First-principles data

- decomposition of H2O* into OH* and H* over Ru(0001) with MeCp preadsorbed at 1.9 × 10¹⁴ cm⁻², 1.59 nm² cell: optB88-vdW//rev-vdW-DF2 (remark: the same calculation in rev-vdW-DF2 missed its lab check on clean surfaces' barriers; any barrier to entering the layer is left out) Ea,app (from the gas-phase reactant) 0.14 eV
- *IrCl3 → *IrCl2 + *Cl on Ir(111) predosed with zinc to 15.5 atoms nm⁻², 1.03 nm² cell: r2SCAN+rVV10//rev-vdW-DF2 (remark: the same calculation in rev-vdW-DF2 missed its lab check on clean surfaces' barriers) Ea,app (from the gas-phase reactant) -4.04 eV, change in apparent activation energy relative to the clean surface, both measured from the gas phase 0.62 eV
- *CH3CH(CH3)OH → *CH3CH(CH2)OH + *H on Rh(111) predosed with chlorine to 6.0 atoms nm⁻², 1.01 nm² cell: rev-vdW-DF2 (remark: this method missed its lab check on clean surfaces' barriers; any barrier to entering the layer is left out) Ea,app (from the gas-phase reactant) -0.02 eV
- reaction Mo(CH2CHCH2)Cp(CO)2* → Mo(CH2CHCH2)Cp(CO)* + CO* on Mo(321) precovered with 1.8 CH2CHCH2 per nm², 1.67 nm² cell: optB88-vdW//rev-vdW-DF2 (remark: the same calculation in rev-vdW-DF2 missed its lab check on clean surfaces' barriers; the layer rearranges into a higher form than its reference, and a lower one may exist; the search may have missed a lower arrangement of the layer) Ea,app (from the gas-phase reactant) -4.27 eV, change in apparent activation energy relative to the clean surface, both measured from the gas phase 0.45 eV